DFT results

PBEsol gives Rb2P3 in Fmmm a calculated width of the largest electronic gap close to E_F of 0.630 eV and a calculated E_gap (HOMO-LUMO) of 0.630 eV. r2SCAN gives Bi3S3Se in P21/m an E_form of -0.3 eV/atom. HISS predicts that the (010) surface of Ag2GaS3 in Cc (12.0 Å film) (remark: doubtful: it includes the strain energy of another functional's geometry) has a specific surface energy of 0.5 J/m2. PET-OMat-S (machine-learned potential) gives a neutral Tl interstitial in K2TlAsCl6 in R3 (30-atom cell, from the pure elements) a formation energy of 0.1 eV. r2SCAN-L predicts that Ni substituting for Pt in Pt3In8Ga in Pm-3m (1 in 6) has an electronic density of states near the Fermi level (within about 0.4 eV) of 0.344 states/eV per atom. r2SCAN predicts that the (10-11) facet of magnesium beryllium nitride (MgBe2N2) in P-3m1 (9.1 Å film) has an electron affinity χ of 1.0 eV. PBEsol+D3(BJ) gives ordered InP0.5As0.5 in P4/mmm an electronic density of states near the Fermi level (within about 0.2 eV) of 0.528 states/eV per atom and an average v_F of 7.021 10⁵ m/s. BEEF-vdW gives the (0001) surface of Sr2PtSn6 in P-3m1 (18.0 Å film) (remark: doubtful: the cells may differ in a second way, such as a distortion that only some of them made, so their differences needn't come from the stated change) an electronic density of states near the Fermi level (within about 0.2 eV) of 0.600 states/eV per atom. r2SCAN gives the (10-10) surface of Ti6In2O in P-3m1 (10.2 Å film) an electronic density of states near the Fermi level (within about 0.2 eV) of 1.162 states/eV per atom. HSE06 gives Nb substituting for V in V4Al5 in I4/mmm (1 in 12) a ΔE_sub of -0.2 eV. AM05 predicts that a Cr_Nb center in body-centered cubic Nb (1 in 32) (remark: doubtful: it includes the strain energy of another functional's geometry) has a ΔE_sub of 0.4 eV. r2SCAN-L predicts that a N_C center (site 3 of 8) in C8Si5Ta3 in P3m1 (3.12% N) has an electronic density of states near the Fermi level (within about 0.4 eV) of 0.293 states/eV per atom.